DFT results

crystal & space group & theory & result \\
\hline
SrY2Ir9 & R-3m & DFT (r2SCAN) & bare Drude plasma energy 3.10 eV; energy of the lowest plasmon mode 14.29 eV; −Re(ε)/Im(ε) at a wavelength of 633 nm 0.30; total solar absorptance of an opaque surface 35 %; VLT (10 nm film) 15 %; spectral width of the indefinite-permittivity range 0.00 eV \\
TaVMo$_{2}$B$_{4}$ & Amm2 & DFT (r2SCAN) & bare Drude plasma energy 5.31 eV; lowest unscreened intraband plasma energy over electric-field directions 4.94 eV; −Re(ε)/Im(ε) at a wavelength of 633 nm 0.03; total solar absorptance of an opaque surface 41 %; VLT (10 nm film) 25 %; spectral width of the indefinite-permittivity range 0.00 eV \\
NbCo$_{4}$Ag & F$\bar{4}$3m & DFT (r2SCAN) & bare Drude plasma energy 3.37 eV; −Re(ε)/Im(ε) at a wavelength of 633 nm 0.12; total solar absorptance of an opaque surface 38 %; VLT (10 nm film) 19 %; absorptive part ε$_{2}$ of the interband dielectric function averaged from 800 to 2500 nm 50 \\
SrAuZn2Al & I4mm & DFT (r2SCAN) & bare Drude plasma energy 5.44 eV; energy of the lowest plasmon mode 10.73 eV; −Re(ε)/Im(ε) at a wavelength of 633 nm 1.0; total solar absorptance of an opaque surface 30 %; VLT (10 nm film) 28 %; spectral width of the indefinite-permittivity range 0.00 eV \\
BaAuAl$_{2}$ & Cmcm & DFT (r2SCAN) & bare Drude plasma energy 4.07 eV; lowest unscreened intraband plasma energy over electric-field directions 3.14 eV; energy of the lowest plasmon mode 8.66 eV; −Re(ε)/Im(ε) at a wavelength of 633 nm 0.04; total solar absorptance of an opaque surface 46 %; VLT (10 nm film) 35 % \\
Sc$_{3}$GeN & Pm$\bar{3}$m & DFT (r2SCAN) & bare Drude plasma energy 4.06 eV; energy of the lowest plasmon mode 15.15 eV; −Re(ε)/Im(ε) at a wavelength of 633 nm 0.14; total solar absorptance of an opaque surface 52 %; VLT (10 nm film) 50 %; absorptive part ε$_{2}$ of the interband dielectric function averaged from 800 to 2500 nm 18 \\
ordered Sr$_{0.5}$Ca$_{0.5}$Ga$_{0.5}$Al$_{0.5}$ & Amm2 & DFT (r2SCAN) & bare Drude plasma energy 3.24 eV; lowest unscreened intraband plasma energy over electric-field directions 2.62 eV; energy of the lowest plasmon mode 10.77 eV; −Re(ε)/Im(ε) at a wavelength of 633 nm 0.09; total solar absorptance of an opaque surface 50 %; VLT (10 nm film) 38 % \\
Mn$_{2}$NiCuN & P4/mmm & DFT (r2SCAN) & bare Drude plasma energy 3.32 eV; lowest unscreened intraband plasma energy over electric-field directions 1.41 eV; energy of the lowest plasmon mode 12.01 eV; total solar absorptance of an opaque surface 50 %; VLT (10 nm film) 25 %; spectral width of the indefinite-permittivity range 0.18 eV \\
Mg3SnN & Pm-3m & DFT (r2SCAN) & bare Drude plasma energy 4.47 eV; energy of the lowest plasmon mode 13.83 eV; total solar absorptance of an opaque surface 48 %; VLT (10 nm film) 57 %; absorptive part ε$_{2}$ of the interband dielectric function averaged from 800 to 2500 nm 20 \\
ZrNiRhZn & I$\bar{4}$m2 & DFT (r2SCAN) & bare Drude plasma energy 4.61 eV; lowest unscreened intraband plasma energy over electric-field directions 2.72 eV; energy of the lowest plasmon mode 14.54 eV; total solar absorptance of an opaque surface 42 %; VLT (10 nm film) 24 %; spectral width of the indefinite-permittivity range 0.00 eV \\
YRh$_{2}$Pt & R$\bar{3}$m & DFT (r2SCAN) & bare Drude plasma energy 3.41 eV; lowest unscreened intraband plasma energy over electric-field directions 3.32 eV; energy of the lowest plasmon mode 9.85 eV; −Re(ε)/Im(ε) at a wavelength of 633 nm 0.32; total solar absorptance of an opaque surface 33 %; VLT (10 nm film) 19 % \\
KCu4Sb2 & R-3m & DFT (r2SCAN) & bare Drude plasma energy 4.24 eV; lowest unscreened intraband plasma energy over electric-field directions 0.31 eV; energy of the lowest plasmon mode 1.42 eV; energy width of the transparent range above the plasmon 0.00 eV; total solar absorptance of an opaque surface 54 %; VLT (10 nm film) 35 % \\
SrAu2Zn4 & P42/mnm & DFT (r2SCAN) & bare Drude plasma energy 5.48 eV; lowest unscreened intraband plasma energy over electric-field directions 5.34 eV; energy of the lowest plasmon mode 10.42 eV; −Re(ε)/Im(ε) at a wavelength of 633 nm 0.55; total solar absorptance of an opaque surface 30 %; VLT (10 nm film) 22 % \\
YAu3Ga2 & C2/m & DFT (r2SCAN) & bare Drude plasma energy 4.33 eV; lowest unscreened intraband plasma energy over electric-field directions 3.28 eV; energy of the lowest plasmon mode 12.98 eV; −Re(ε)/Im(ε) at a wavelength of 633 nm 0.44; total solar absorptance of an opaque surface 34 %; VLT (10 nm film) 22 % \\
Ba$_{2}$YZn$_{6}$ & P6/mmm & DFT (r2SCAN) & bare Drude plasma energy 4.22 eV; lowest unscreened intraband plasma energy over electric-field directions 3.94 eV; energy of the lowest plasmon mode 10.59 eV; −Re(ε)/Im(ε) at a wavelength of 633 nm 1.1; total solar absorptance of an opaque surface 33 %; VLT (10 nm film) 46 % \\
cubic perovskite EuPdH$_{3}$ & - & DFT (r2SCAN) & bare Drude plasma energy 4.79 eV; energy of the lowest plasmon mode 11.94 eV; −Re(ε)/Im(ε) at a wavelength of 633 nm 0.35; total solar absorptance of an opaque surface 44 %; VLT (10 nm film) 67 %; absorptive part ε$_{2}$ of the interband dielectric function averaged from 800 to 2500 nm 17 \\